A C atom (bonded to H and 2 C; one of 4 alike) of intact adsorbed MgCp2 on a-Si₃N₄ with 4.3 NH₂/nm² and 4.3 NH/nm² (at a coverage of 0.86/nm²) was studied in r²SCAN on r²SCAN+rVV10 geometries (remark: one small patch, and a learned potential made the glass; the surface is metastable, as it has a lower form; partly dissociated, with a bond stretched by over 18%), where its initial-state Bader charge of C (no core hole) equals -0.20 e, its atoms-in-molecules (AIM) charge on C with the core vacancy present and its charge counted equals -1.25 e, its screening electrons gained by the adsorbate with the core hole (Bader count, which overstates charge transfer) equals 0.11 and its max–min spread in initial-state C 1s chemical shifts among like atoms equals 0.08 eV.

Within r²SCAN on r²SCAN+rVV10 geometries, a C atom (bonded to 3 H and C) of intact adsorbed EtOH on bare (110) face of NiAl (at a coverage of 1.08/nm²) is found to have an initial-state Bader charge of C (no core hole) of 0.05 e.

Within r²SCAN on r²SCAN+rVV10 geometries, a C atom (bonded to 3 C and Ru; one of 2 alike) of intact adsorbed tricarbonyl(2,3-dimethylbutadiene)ruthenium on Ru(0001) (clean surface) (at a coverage of 0.99/nm²) (remark: at best metastable, as a reacted form is lower) is found to have an initial-state Bader charge of C (no core hole) of -0.11 e.

A C atom (in C8H8O2Ru; bonded to O and Ru, and to 3 Mo of the surface) of reacted tricarbonyl(1,3-cyclohexadiene)ruthenium (split into C8H8O2Ru (on Mo and O) and CO (on Mo)) on p(2×1)-O/Mo(110) (0.5 ML, threefold hollow) (at a coverage of 0.89/nm²) was studied in r²SCAN on r²SCAN+rVV10 geometries (remark: other products may be lower), where its initial-state Bader charge of C (no core hole) equals 0.44 e, its atoms-in-molecules (AIM) charge on C with the core vacancy present and its charge counted equals -0.27 e and its screening electrons gained by the adsorbate with the core hole (Bader count, which overstates charge transfer) equals 1.05.

Within r²SCAN on r²SCAN+rVV10 geometries, a C atom (bonded to H, N and C; one of 2 alike) of intact adsorbed pyridine on clean α-Al₂O₃(0001) surface (at a coverage of 0.73/nm²) (remark: less sure, as electrons probably drifted into a level that the hole pulls down) is found to have an atoms-in-molecules (AIM) charge on C with the core vacancy present and its charge counted of -0.69 e and a screening electrons gained by the adsorbate with the core hole (Bader count, which overstates charge transfer) of 0.22.

Within r²SCAN on r²SCAN+rVV10 geometries, a C atom (in CO; bonded to O, and to Ru of the surface) of reacted W(CO)6 (split into C4O4W (on Al and Ru) and 2 × CO (on Ru)) on bare (110) face of RuAl (at a coverage of 1.00/nm²) (remark: other products may be lower) is found to have an initial-state Bader charge of C (no core hole) of 0.89 e, an atoms-in-molecules (AIM) charge on C with the core vacancy present and its charge counted of 0.24 e and a screening electrons gained by the adsorbate with the core hole (Bader count, which overstates charge transfer) of 1.10.

Within r²SCAN on r²SCAN+rVV10 geometries, a C atom (bonded to 2 H, O and C) of intact adsorbed SiMe3(OEt) on bare (100) face of TiN (at a coverage of 0.86/nm²) (remark: the hole is probably overscreened in this small cell) is found to have an atoms-in-molecules (AIM) charge on C with the core vacancy present and its charge counted of -0.61 e and a screening electrons gained by the adsorbate with the core hole (Bader count, which overstates charge transfer) of 0.58.

A C atom (in CH3; bonded to 3 H, and to Si of the surface) of reacted AlMe3 (split into C2H6Al (on Ge) and CH3 (on Si)) on Si₀.₅Ge₀.₅(100)-(2×1):H with one H per dimer atom (at a coverage of 0.82/nm²) was studied in r²SCAN on r²SCAN+rVV10 geometries (remark: one random arrangement of the alloy; other products may be lower), where its initial-state Bader charge of C (no core hole) equals -0.73 e, its atoms-in-molecules (AIM) charge on C with the core vacancy present and its charge counted equals -1.43 e and its screening electrons gained by the adsorbate with the core hole (Bader count, which overstates charge transfer) equals 0.28.

Within r²SCAN on r²SCAN+rVV10 geometries, a C atom (in a molecule with no bond to the surface; bonded to N and 2 C; C-N 1.38 Å, C-C 1.40 to 1.41 Å) of intact adsorbed benzotriazole on amorphous SiO2 with 4.1 Si-CH3 per nm² (coverage 0.69 per nm²) (remark: one small patch, and a learned potential made the glass) is found to have an initial-state Bader charge of C (no core hole) of 0.43 e, an atoms-in-molecules (AIM) charge on C with the core vacancy present and its charge counted of -0.85 e and a screening electrons gained by the adsorbate with the core hole (Bader count, which overstates charge transfer) of 0.07.

A C atom (bonded to 3 H and C) of intact adsorbed Pt(MeCp)Me3 on adsorbate-free CoSi₂(111) cut to expose an intact Si-Co-Si sandwich layer (at a coverage of 0.91/nm²) was studied in r²SCAN on r²SCAN+rVV10 geometries, where its initial-state Bader charge of C (no core hole) equals 0.03 e, its atoms-in-molecules (AIM) charge on C with the core vacancy present and its charge counted equals -1.14 e and its screening electrons gained by the adsorbate with the core hole (Bader count, which overstates charge transfer) equals 0.43.

Within r²SCAN on r²SCAN+rVV10 geometries, a C atom (bonded to 3 H and O) of gaseous methoxo(methyl)bis(methylcyclopentadienyl)hafnium (Hf(MeCp)2Me(OMe)) (gas phase, single molecule) is found to have an initial-state Bader charge of C (no core hole) of 0.57 e and an atoms-in-molecules (AIM) charge on C with the core vacancy present and its charge counted of -0.53 e.

Within r²SCAN on r²SCAN+rVV10 geometries, a C atom (bonded to 3 H and C; one of 2 alike) of intact adsorbed 3-hexyne on W(110) (clean surface) (at a coverage of 0.88/nm²) is found to have an initial-state Bader charge of C (no core hole) of 0.00 e, an atoms-in-molecules (AIM) charge on C with the core vacancy present and its charge counted of -1.10 e and a screening electrons gained by the adsorbate with the core hole (Bader count, which overstates charge transfer) of 0.50.

Within r²SCAN on r²SCAN+rVV10 geometries, a C atom (in C5O5W; bonded to O and W; one of 3 alike) of reacted W(CO)6 (split into C5O5W (on Cu) and CO (on Cu)) on Cu(111) (clean surface) (at a coverage of 1.14/nm²) (remark: other products may be lower) is found to have an initial-state Bader charge of C (no core hole) of 0.83 e, an atoms-in-molecules (AIM) charge on C with the core vacancy present and its charge counted of 0.20 e and a screening electrons gained by the adsorbate with the core hole (Bader count, which overstates charge transfer) of 0.88.

A C atom (in C2H6Ga; bonded to 3 H and Ga; one of 2 alike) of the adsorbed product of the step Si-H* + GaMe3 → Si-GaMe2* + CH4 on H-terminated Si(100)-(2×1) (one H per dimer atom) (at a coverage of 0.85/nm²) was studied in r²SCAN on r²SCAN+rVV10 geometries (remark: the product may have lower forms), where its initial-state Bader charge of C (no core hole) equals -0.37 e, its atoms-in-molecules (AIM) charge on C with the core vacancy present and its charge counted equals -1.21 e and its screening electrons gained by the adsorbate with the core hole (Bader count, which overstates charge transfer) equals 0.36.

Within r²SCAN on r²SCAN+rVV10 geometries, a C atom (in C3H9Si; bonded to 3 H and Si; one of 3 alike) of reacted SiMe3Cl (split into C3H9Si (on O) and Cl (on Hf)) on hydroxylated monoclinic HfO2(001), with 7.6 bridging OH per nm² (coverage 0.95 per nm²) (remark: other products may be lower) is found to have an initial-state Bader charge of C (no core hole) of -0.75 e, an atoms-in-molecules (AIM) charge on C with the core vacancy present and its charge counted of -1.42 e, a screening electrons gained by the adsorbate with the core hole (Bader count, which overstates charge transfer) of 0.11 and a max–min spread in initial-state C 1s chemical shifts among like atoms of 0.32 eV.

Within r²SCAN on r²SCAN+rVV10 geometries, a C atom (bonded to O and 2 C, and to Co of the surface; one of 2 alike) of intact adsorbed acetylacetone (enol) on Co(0001) (clean surface) (at a coverage of 1.19/nm²) is found to have an initial-state Bader charge of C (no core hole) of 0.46 e, an atoms-in-molecules (AIM) charge on C with the core vacancy present and its charge counted of -0.58 e, a screening electrons gained by the adsorbate with the core hole (Bader count, which overstates charge transfer) of 0.98 and a max–min spread in initial-state C 1s chemical shifts among like atoms of 0.11 eV.

A C atom (in C2H5S; bonded to 2 H, C and S) of the adsorbed product of the step OH* + EtSH → SEt* + H2O on hydroxylated hexagonal La2O3(0001), with 10.0 OH per nm² (coverage 0.83 per nm²) was studied in r²SCAN on r²SCAN+rVV10 geometries (remark: one of several forms of this termination; the surface is metastable, as it has a lower form; the product may have lower forms; a little less sure, as it converged slowly), where its atoms-in-molecules (AIM) charge on C with the core vacancy present and its charge counted equals -1.05 e and its screening electrons gained by the adsorbate with the core hole (Bader count, which overstates charge transfer) equals 0.17.

Within r²SCAN on r²SCAN+rVV10 geometries, a C atom (bonded to 3 C and Ru; one of 2 alike) of gaseous bis(ethylcyclopentadienyl)ruthenium (Ru(EtCp)2) (gas phase, single molecule) is found to have an initial-state Bader charge of C (no core hole) of -0.14 e and an atoms-in-molecules (AIM) charge on C with the core vacancy present and its charge counted of -1.19 e.

A C atom (in C5HF6O2; bonded to O and 2 C; one of 2 alike) of reacted hexafluoroacetylacetone (enol) (split into C5HF6O2 (on Ga) and H (on O)) on amorphous InGaZnO₄ surface with OH at an areal density of 6.9 nm⁻² (at a coverage of 0.86/nm²) was studied in r²SCAN on r²SCAN+rVV10 geometries (remark: one small patch, and a learned potential made the glass; the surface is metastable, as it has a lower form; other products may be lower; less sure, as electrons probably drifted into a level that the hole pulls down), where its atoms-in-molecules (AIM) charge on C with the core vacancy present and its charge counted equals -0.33 e and its screening electrons gained by the adsorbate with the core hole (Bader count, which overstates charge transfer) equals 0.29.

A C atom (bonded to 3 H and N; C-N 1.45 Å; one of 7 alike) of intact adsorbed Hf(NMe2)4 on ZrO₂(-111) (monoclinic, clean surface) (at a coverage of 0.75/nm²) was studied in r²SCAN on r²SCAN+rVV10 geometries, where its initial-state Bader charge of C (no core hole) equals 0.37 e, its atoms-in-molecules (AIM) charge on C with the core vacancy present and its charge counted equals -0.76 e, its screening electrons gained by the adsorbate with the core hole (Bader count, which overstates charge transfer) equals 0.16 and its max–min spread in initial-state C 1s chemical shifts among like atoms equals 0.23 eV.

A C atom (bonded to 3 H and C) of gaseous toluene (gas phase, single molecule) was studied in r²SCAN on r²SCAN+rVV10 geometries, where its initial-state Bader charge of C (no core hole) equals 0.05 e and its atoms-in-molecules (AIM) charge on C with the core vacancy present and its charge counted equals -1.12 e.

Within r²SCAN on r²SCAN+rVV10 geometries, a C atom (bonded to 3 H and N) of intact adsorbed HNEtMe on bare NiSi(010), in the setting Pnma, whose b is the shortest axis (coverage 0.89 per nm²) (remark: the thin slab distorts; the surface is metastable, as it has a lower form) is found to have an initial-state Bader charge of C (no core hole) of 0.23 e, an atoms-in-molecules (AIM) charge on C with the core vacancy present and its charge counted of -0.82 e and a screening electrons gained by the adsorbate with the core hole (Bader count, which overstates charge transfer) of 0.36.

A C atom (in C2H6N; bonded to 3 H and N; one of 2 alike) of the adsorbed product of the step SiMe3(NMe2) → SiMe3* + NMe2* on pristine (101) facet of anatase TiO₂ (at a coverage of 0.86/nm²) was studied in r²SCAN on r²SCAN+rVV10 geometries (remark: the product may have lower forms), where its initial-state Bader charge of C (no core hole) equals 0.38 e, its atoms-in-molecules (AIM) charge on C with the core vacancy present and its charge counted equals -0.78 e, its screening electrons gained by the adsorbate with the core hole (Bader count, which overstates charge transfer) equals 0.26 and its max–min spread in initial-state C 1s chemical shifts among like atoms equals 0.24 eV.

Within r²SCAN on r²SCAN+rVV10 geometries, a C atom (bonded to 3 H and N; one of 2 alike) of gaseous ethyldimethylamine (NEtMe2) (gas phase, single molecule) is found to have an initial-state Bader charge of C (no core hole) of 0.39 e and an atoms-in-molecules (AIM) charge on C with the core vacancy present and its charge counted of -0.77 e.